[HSE06] Ge5SSeTe3 in Cm, (0 1 0) slab, 8.2 Å thick film: computed energy gap = 1.32 eV
[LDA] Bi2FeAlO6 in R3, Ge(Al), 1 out of 4: total spin moment per cell = 19 μB, maximum spin magnetic moment on a single atom = 3.838 μB
[LDA] PbTiTe3 in R3m, 2D slab, 1-layer-thick film: density of states N(E) averaged over approximately E_F ± 0.2 eV = 0.549 states/eV per atom
[revPBE+D3(BJ)] InAl2N3 in Cmc2_1: computed largest spacing between adjacent energy levels near the Fermi level = 1.569 eV, computed gap between the highest occupied and lowest unoccupied levels = 1.569 eV
[rVV10] α-MoSi2 in I4/mmm, (001) surface, 11.7 Å film (remark: doubtful: it includes the strain energy of another functional's geometry): E_surf = 2.41 J m⁻²
[PBE] HfZrN2 in P-6m2, (11-20) slab, 7.9 Å thick film: work function Φ = 3.83 eV
[PBE+D3(BJ)] BiTeCl in P63mc, neutral Cl vacancy, under +1.6% of biaxial strain in the (0001) plane (on the ordered crystal's own axes), 24-atom cell: mean radial displacement of the defect's first coordination shell (positive outward) = -0.134 Å, displacement d_max of the most displaced host atom = 0.237 Å
[PBE] Bi4TeS5, 2D slab: average nearest-neighbor distance ⟨d_NN⟩ = 2.821 Å, vertical height h between the lowest and highest atoms = 7.042 Å, cell parameter a = 4.122 Å, lattice constant b = 7.131 Å, mean Te–neighbor distance (3 nearest neighbors) = 3.169 Å, mean S–neighbor distance (3 nearest neighbors) = 2.817 Å
[PBE0@PBE] GaAlAsSb in R3m, (11-20) slab, 8.3 Å thick film: electron affinity = 3.55 eV
[PBE] FeScInS4 in Imma: mean Sc–neighbor distance (6 nearest neighbors) = 2.595 Å
[PW91] ThSi2-type BaGe2, (1 1 0) slab, 6.7 Å thick film: density of states N(E) averaged over approximately E_F ± 0.2 eV = 0.316 states/eV per atom
[r2SCAN] GaAl4P4As in R3m: cell parameter a = 3.898 Å, unit-cell parameter c = 47.75 Å, ρ = 2.984 g/cm3, average nearest-neighbor distance ⟨d_NN⟩ = 2.376 Å, shortest nearest-neighbor distance = 2.368 Å
[PBEsol] Zr3Cu4Si2 in P31m, V(Si)^0, simulation box of 27 atoms: mean radial displacement of the defect's first coordination shell (positive outward) = 0.062 Å, displacement d_max of the most displaced host atom = 0.063 Å
[r2SCAN] Sr2GaSbO6 in P4/mbm, neutral Ga vacancy, 40-atom cell: maximum spin magnetic moment on a single atom = 0.399 μB
[PET-OMAD-S+D3(BJ) (machine-learned potential)] In3Se2S in Cm: bulk modulus = 34 GPa
[PET-MAD-S 1.6 (machine-learned potential)] NaPF6 in Fm-3m, (0 0 1) slab, 7.8 Å thick film: E_surf = 0.15 J m⁻²